[HSE06] Ir4ZnGa3 (R-3m): enthalpy of formation = -0.6 eV per atom
[LDA] MgPb2GeS4 (Pmm2): enthalpy of formation = -0.7 eV per atom